Simulation summary

According to HSE, monoclinic K2MoO2S2 (potassium dithiomolybdate) in C2/c, no. 15 has a calculated band gap of 3.09 eV. According to LDA, tetragonal Mg2Cd2ZnTe5 (magnesium cadmium zinc telluride) in I-4m2, no. 119 has a calculated band gap of 1.24 eV. According to LDA, orthorhombic AlBN2 in Pmc2_1, no. 26 has a calculated band gap of 3.96 eV. According to rev-vdW-DF2, In4P3Sb in I-42m (remark: doubtful: the gap is so narrow that the bands may be crossed or inverted) has a calculated band gap of 0.07 eV. According to GGA-PBEsol, tetragonal La2W4SiGe3C2 in I4mm, no. 107 (under uniaxial strain of +1.6% in the [110] direction) has a calculated band gap of 0.00 eV. According to HSE, rhombohedral GaAl3P2Sb2 in R3m, no. 160 (shear strain of +2.4% between the [11-20] and [1-100] directions) has a calculated band gap of 0.44 eV. According to HSEsol, monoclinic Ti-Ni compound Ti2Ni3 in C2/m, no. 12 (in the Ti2Au3 lattice) has a calculated band gap of 0.00 eV. According to HSE, tetragonal LaCoIrGe2 (lanthanum cobalt iridium germanide) in I-4m2, no. 119 has a calculated band gap of 0.00 eV. At the HSE06+D3 level, monoclinic CuNCO in P2_1/m, no. 11 shows a calculated band gap of 4.53 eV. According to r²SCAN, tetragonal TiNiSb (titanium nickel antimonide) in P4/nmm, no. 129 has a calculated band gap of 0.00 eV. At the r²SCAN level, orthorhombic Hf-Ti-Nb compound HfTiNb8 in Cmmm, no. 65 ((010) plane strained biaxially by +3%) shows a calculated band gap of 0.00 eV. At the HSE level, Al2GeTe in I-42d (+0.75% shear strain between [100] and [001]) shows a calculated band gap of 1.63 eV. According to HSE, rhombohedral Be2Zn3Se5 (beryllium zinc selenide) in R3m, no. 160 has a calculated band gap of 3.07 eV. At the MS1 level, CaAg3Ga in I4mm shows a calculated band gap of 0.00 eV. According to HSE, tetragonal ZnPbP2 (zinc lead phosphide) in P-4m2, no. 115 has a calculated band gap of 0.29 eV. According to r2SCAN+rVV10+SOC, rhombohedral InGa3AlSb5 (indium gallium aluminum antimonide) in R3m, no. 160 has a calculated band gap of 0.00 eV.